{"formula": "Sn₂Ru₃Ta₂", "sg": "R3m, rhombohedral", "case": "CB electrons", "xc": "HSE06 + SOC", "(PF/τ)_max (300 K) [×10¹⁰ W/(m K² s)]": 7.3, "(PF/τ)_max (600 K) [×10¹⁰ W/(m K² s)]": 18, "(PF/τ)_max (900 K) [×10¹⁰ W/(m K² s)]": 29}